Calculated properties

Q: What does HSE12s give for monoclinic MnV2S2Se2 (space group C2/m) (↑↑↓ spin order)?
A: The net spin moment is 0.40 μB per atom.

Q: What does HSE give for Re3Fe2Ni2 (space group Imm2) (at 15 GPa)?
A: The net spin moment is 0.79 μB per atom.

Q: What does rev-vdW-DF2 give for monoclinic TiMn2Te6 (space group C2/m)?
A: The net spin moment is 0.54 μB per atom.

Q: What does GGA-PBEsol give for tetragonal Fe5Ga2Si (space group I4/mmm) (-0.75% (001) biaxial strain)?
A: The net spin moment is 0.30 μB per atom.

Task: estimate the r²SCAN result for tetragonal MoAu4Ni3 (space group I4/mmm) (under 6 GPa pressure).
Answer: net spin moment 0.40 μB per atom

Q: What does LAK give for LiNbO3-type TiMnO3 (-2.4% (0001) biaxial strain)?
A: The net spin moment is 0.00 μB per atom.

Experimentally, unstrained Fe0.5Ni0.5 (alloy, Fm-3m) has a saturation moment per atom of 1.56 μB (single crystal, 300 K, disordered, volume magnetization).
Task: estimate the TPSS result for FeNi (space group P4/mmm) (on the lattice of FePt).
Answer: net spin moment 1.80 μB per atom

Task: estimate the WC result for Ce2CoNiN (space group P4/mmm).
Answer: net spin moment 0.13 μB per atom

Task: estimate the GGA-PBEsol result for Cr2NiCu (space group P4/mmm).
Answer: net spin moment 0.00 μB per atom

Q: What does HSEsol give for orthorhombic Ag2FeSnS4 (space group Fmm2) (-1% (001) biaxial strain)?
A: The net spin moment is 0.00 μB per atom.

Task: estimate the rSCAN result for tetragonal Fe2TeS6 (space group P42/mnm) (under 15 GPa pressure).
Answer: net spin moment 0.36 μB per atom

Task: estimate the optB88-vdW result for TaVSi6C8 (space group Pm) (+1.5% uniaxial strain along [100]).
Answer: net spin moment 0.06 μB per atom

Q: What does GGA-PBEsol give for Ag3RhCo6 (space group P3m1)?
A: The net spin moment is 1.03 μB per atom.

Task: estimate the N12 result for orthorhombic Fe3Ir2PdNi6 (space group Pmm2) (+2.4% (001) biaxial strain).
Answer: net spin moment 1.06 μB per atom

Task: estimate the GGA-PBEsol result for O'3-sodium nickel dioxide (-0.75% (001) biaxial strain).
Answer: net spin moment 0.25 μB per atom

Q: What does GGA-PBEsol give for tetragonal Y5CoHg4 (space group P4/mmm) (under 0.5 GPa pressure)?
A: The net spin moment is 0.05 μB per atom.